DFT results

1. FrKF2 (#166): GGA-PBEsol min. optical phonon freq. at Γ (imag. as negative) 63.16 cm^-1, average high-frequency dielectric constant 2.409, static refractive index n(0) averaged over directions 1.552, signed birefringence (nε − nω) -0.037
2. AlGeP (P3m1): GGA-PBEsol min. optical phonon freq. at Γ (imag. as negative) 68.28 cm^-1, κl,avg (300 K) 36.29 W/mK, κ_lat ⊥ c at 300 K 41.61 W/mK, c-axis lattice thermal conductivity at 300 K 25.64 W/mK, directionally averaged lattice thermal conductivity at 300 K without isotope scattering 38.71 W/mK
3. MnFe2Ni3 (#10): PET-OMat-S (machine-learned potential) min. optical phonon freq. at Γ (imag. as negative) 112.8 cm^-1
4. HfAg5 (#123), biaxially strained by +1% in the (001) plane: MACE-MPA-0 (machine-learned potential) min. optical phonon freq. at Γ (imag. as negative) 55.50 cm^-1
5. PdSiS3 (#12): rVV10 min. optical phonon freq. at Γ (imag. as negative) 52.40 cm^-1
6. In5GaS8 (#82), at 2 GPa: PET-OMAD-S (machine-learned potential) min. optical phonon freq. at Γ (imag. as negative) 26.35 cm^-1
7. Ag4CaSb2 (#166): r²SCAN min. optical phonon freq. at Γ (imag. as negative) 45.54 cm^-1
8. beta-silicon nitride (#176), +3.38% shear deformation between [0001] and [11-20]: GFN1-xTB (tight binding) min. optical phonon freq. at Γ (imag. as negative) 146.3 cm^-1